Simulation summary

* gas-phase reaction Sr(OMe)2 → SrH(OMe) + HCHO: ωB97M-V//PBE0-D3(BJ) (remark: not checked against measurements) reaction enthalpy at 298 K 240.0 kJ/mol, Gibbs energy of reaction at 298 K and 1 bar 197 kJ/mol, Gibbs energy of reaction at 500 K and 1 bar 166 kJ/mol, Gibbs energy of reaction at 700 K and 1 bar 134 kJ/mol
* the gas-phase reaction Sn(tBu)Cl3 → SnHCl3 + Me2C=CH2: CCSD(T)//PBE0-D3(BJ) (remark: not checked against measurements) reaction enthalpy at 298 K 122.1 kJ/mol
* gas-phase reaction Al(C2H5)2(hfac) → Al(C2H5)(hfac) + C2H5, hfac: hexafluoroacetylacetonate: r2SCAN-D4//PBE0-D3(BJ) (remark: not checked against measurements) reaction enthalpy at 298 K 211.8 kJ/mol
* the gas-phase reaction MoO2 → MoO + O: r2SCAN+rVV10//PBE0-D3(BJ) (remark: not checked against measurements) reaction enthalpy at 298 K 646.6 kJ/mol
* gas-phase reaction Al(dmap)I2 → AlI2 + dmap, dmap: 1-dimethylamino-2-propoxide: r2SCAN-D4//PBE0-D3(BJ) (remark: not checked against measurements) reaction enthalpy at 298 K 526.4 kJ/mol
* gas-phase reaction CH2CHCHCCCH2 → CH2CCHCCCH2 + H: PBE0-D3(BJ) (remark: not checked against measurements) reaction enthalpy at 298 K 366.9 kJ/mol, reaction entropy at 298 K and 1 bar 125 J/(mol K)
* the gas-phase reaction HfCl4 + cyclo[OSiH2OSiH2] → Hf(OSiH2OSiH2Cl)Cl3, second reactant: a molecular model of a siloxane ring of two Si; surface modeled: silica: PBE0-D3(BJ)//ωB97X-D3(BJ) (remark: not checked against measurements; the new group bends back onto the metal, which a surface may not allow) reaction enthalpy at 298 K -132.1 kJ/mol
* the gas-phase reaction Sn(NEtMe)4 + NH3 → Sn(NH2)(NEtMe)3 + HNEtMe: ωB97M-V//PBE0-D3(BJ) (remark: not checked against measurements) reaction enthalpy at 298 K -0.8 kJ/mol, Gibbs energy of reaction at 298 K and 1 bar -12 kJ/mol, Gibbs energy of reaction at 500 K and 1 bar -22 kJ/mol, Gibbs energy of reaction at 700 K and 1 bar -32 kJ/mol
* gas-phase abstraction Ru(CH2CHCHCH2)(PhEt) + OH → Ru(cyclo[C(CH2CH2)CHCHCHCHCH])(CH2CHCHCH2) + H2O, PhEt: ethylbenzene: ωB97M-V//ωB97X-D3(BJ) (remark: this method missed its lab check on transition metals' reaction enthalpies) reaction enthalpy at 298 K -67.5 kJ/mol, Gibbs energy of reaction at 100 °C and 1 bar -71.6 kJ/mol, Gibbs energy of reaction at 200 °C and 1 bar -73.1 kJ/mol, Gibbs energy of reaction at 300 °C and 1 bar -74.8 kJ/mol, Gibbs energy of reaction at 400 °C and 1 bar -76.5 kJ/mol
* the gas-phase reaction Nb(OMe)5 + NH3 → Nb(NH2)(OMe)4 + MeOH: ωB97M(2)//PBE0-D3(BJ) (remark: not checked against measurements) reaction enthalpy at 298 K 49.5 kJ/mol
* gas-phase reaction CH3CH(CH3)OH → CH3C(CH3)OH + H: r2SCAN+rVV10//PBE0-D3(BJ) (remark: not checked against measurements) reaction enthalpy at 298 K 364.9 kJ/mol
* the gas-phase silylation TaCl5 + SiH4 → Ta(SiH3)Cl4 + HCl: PBE0-D3(BJ)//ωB97X-D3(BJ) (remark: not checked against measurements) reaction enthalpy at 298 K 112.1 kJ/mol
* gas-phase reaction CH3CH(CH3)NCHCH3 → CH3CHNCHCH3 + CH3: r2SCAN-D4//PBE0-D3(BJ) (remark: not checked against measurements) reaction enthalpy at 298 K 272.3 kJ/mol
* gas-phase reaction InH2Me → InH + CH4: r2SCAN-D4//PBE0-D3(BJ) (remark: not checked against measurements) reaction enthalpy at 298 K -17.4 kJ/mol
* the gas-phase reaction Al(CH3CH(CH3)O)(N(CH3)2)2 → AlH(N(CH3)2)2 + CH3C(CH3)O: RPBE//PBE0-D3(BJ) (remark: not checked against measurements) reaction enthalpy at 298 K 116.5 kJ/mol
* the gas-phase oxidative addition Rh(Me-amd)(CO) + Si2H6 → Rh(Me-amd)(SiH3)2(CO), Me-amd: N,N'-dimethylacetamidinate: PBE0-D3(BJ)//ωB97X-D3(BJ) (remark: the same calculation in ωB97M-V missed its lab check on transition metals' reaction enthalpies; the bond is only partly broken in the product) reaction enthalpy at 298 K -209.4 kJ/mol